First-principles data

FePt3 [P4/mmm], silicon-for-platinum substitution (site 2 of 2), 1 in 24
functional: r2SCAN meta-GGA
unit-cell edge length a: 3.916 angstrom
c-axis length: 3.800 angstrom
avg. dopant–NN distance (12 neighbors): 2.709 angstrom
atomic volume change ΔΩ/Ω0: -0.535 %

ordered Mg0.5Cd0.25Zn0.25O (010) surface [Cm], 8.3 Å film
functional: DFT-LDA
IP: 5.80 eV

RbNbS3 (110) surface [Cmc21], 12.2 Å film
functional: GAM
calculated direct band gap: 0.448 eV

Na3InCl6 [P-31c], neutral sodium-site vacancy (site 2 of 2), 40-atom cell, from the pure elements
functional: DFT (PBEsol)
E_form: 4.97 eV

NbIr, (101) slab, about 9 Å thick, with Mn for the outermost Nb
functional: HISS
electronic density of states near the Fermi level (within about 0.2 eV): 0.501 states/eV per atom
spin polarization around the Fermi energy: -11.10 %
largest local spin magnetic moment μ_spin: 4.433 μ_B

CrIr4 (001) surface [I4/m], 9.4 Å film
functional: r2SCAN meta-GGA
specific surface energy: 2.71 J/m²

ordered W0.2Mo0.8Rh [P4/mmm]
functional: r2SCAN meta-GGA
unit-cell edge length a: 2.730 angstrom
c-axis length: 19.49 angstrom

AgSnBi (100) surface [I4mm], 6.7 Å film
functional: HISS
remark: doubtful
electronic density of states near the Fermi level (within about 0.2 eV): 0.413 states/eV per atom

NbSiBi [P4/nmm]
functional: PET-OMat-S (machine-learned potential)
V/N: 19.9 Å3/atom

chalcopyrite cadmium silicon diarsenide [I-42d], vanadium-for-cadmium substitution, 1 in 8
functional: HSE06 hybrid DFT
calculated widest gap in the density of states around EF: 0.782 eV
calculated energy gap between occupied and unoccupied states: 0.000 eV
total spin moment per cell: 3 μ_B
largest local spin magnetic moment μ_spin: 2.599 μ_B
experimental value: undoped CdSiAs2 (chalcopyrite, I-42d): band gap 1.55 eV

NbPd2 [Immm], bismuth-for-niobium substitution, 1 in 9
functional: r2SCAN+SOC
remark: doubtful: it includes the strain energy of another functional's geometry
substitutional energy: 1.84 eV

Ti2TaNb3Mn6 [I4mm]
functional: DFT (PBEsol)
electronic density of states near the Fermi level (within about 0.4 eV): 0.690 states/eV per atom
spin polarization around the Fermi energy: -6.81 %
E_mix (ref. TiNb2Mn3 and TiTa2Mn3, both P4/mmm): 0.125 meV atom⁻¹

Ta2Se [P4/nmm], Ge substituting for Ta (13-fold site), 25% Ge
functional: DFT-LDA
electronic density of states near the Fermi level (within about 0.4 eV): 0.497 states/eV per atom

MnCr2WO8 [Cmmm], neutral chromium-site vacancy, 24-atom cell, from the pure elements
functional: DFT (PBEsol)
remark: not the ground state
E_form: 4.52 eV

ScTiP (101) surface [P4/nmm], 13.1 Å film
functional: PET-OMAD-S (machine-learned potential)
specific surface energy: 1.99 J/m²

Cs2TlAs (010) surface [Amm2], 5.6 Å film
functional: HLE16
IP: 1.86 eV

Rb2LiCrBr6 (10-10) surface [P-3m1], 12.6 Å film
functional: HSE06 hybrid DFT
largest local spin magnetic moment μ_spin: 3.029 μ_B

ordered Rb0.5Na0.5PbAs [P3m1]
functional: DFT (PBEsol)
remark: without LO-TO splitting
maximum zone-center phonon frequency (no LO-TO splitting): 183 1/cm

Al2B3As3Sb2 [C2], germanium-for-aluminum substitution (site 2 of 2), 1 in 10
functional: HSE12
electronic density of states near the Fermi level (within about 0.4 eV): 0.166 states/eV per atom

Y8Pt3PSe4 [R-3m], neutral Pt interstitial, 32-atom cell
functional: DFT (PBEsol)
electronic density of states near the Fermi level (within about 0.4 eV): 0.573 states/eV per atom

alpha-germanium(II) sulfide, ruthenium-for-germanium substitution, 1 in 16
functional: sX-LDA
calculated widest gap in the density of states around EF: 1.464 eV
calculated energy gap between occupied and unoccupied states: 1.464 eV
experimental value: undoped GeS (orthorhombic, Pnma): band gap 1.65 eV (direct)

ordered CuAl0.75Ga0.25O2 [C2/m]
functional: DFT (PBEsol)
V/N: 10.2 Å3/atom

ordered Ba0.5Sr0.5Zn [P4/mmm], neutral strontium-on-barium antisite, 32-atom cell, from the pure elements
functional: BEEF-vdW
remark: doubtful: it includes the strain energy of another functional's geometry
E_form: -0.02 eV

Ca2CdSb2 (010) surface [Pnma], 4.6 Å film
functional: DFT (PBEsol)
electron affinity (EA): 3.46 eV

FeCoNi3 [Cmcm]
functional: HSE06 hybrid DFT
electronic density of states near the Fermi level (within about 0.2 eV): 0.362 states/eV per atom
spin polarization around the Fermi energy: -39.05 %
largest local spin magnetic moment μ_spin: 3.359 μ_B

Hf2Ta3Nb3C8 [C2/m]
functional: HSE12
electronic density of states near the Fermi level (within about 0.4 eV): 0.252 states/eV per atom

YbAl2Ge2 [P-3m1], (0001) surface, 13.5 Å film
functional: DFT (PBEsol)
remark: doubtful
electronic density of states near the Fermi level (within about 0.2 eV): 1.508 states/eV per atom

InAl2As3 [Cc]
functional: r2SCAN+D4
remark: doubtful
CBM effective mass: 0.11 m_e

PbSnSTe (110) surface [P21/m], 11.0 Å film
functional: HSE06 hybrid DFT
⟨dNN⟩: 2.781 angstrom
z_max − z_min of the slab's atomic positions: 10.42 angstrom
separation of the closest pair of atoms: 2.559 angstrom

CoAl3 [P42/mnm]
functional: r2SCAN meta-GGA
unit-cell edge length a: 6.216 angstrom
c-axis length: 6.192 angstrom

TaSi3C4 [Amm2], niobium-for-tantalum substitution, 1 in 4
functional: HSE06 hybrid DFT
electronic density of states near the Fermi level (within about 0.4 eV): 0.214 states/eV per atom

Ti2CoIn [C2/m]
functional: PET-OMat-S (machine-learned potential)
lowest zone-center optical phonon frequency (negative if imaginary): 64.07 1/cm